Computed values

With LDA, we obtain for orthorhombic ordered Ga0.8Al0.2P0.8Sb0.2 in Imm2 (-1% biaxial strain parallel to (001)) a strain energy of 1.786 meV per atom and a ⟨σ_∥⟩ (tension positive) of -1.371 GPa.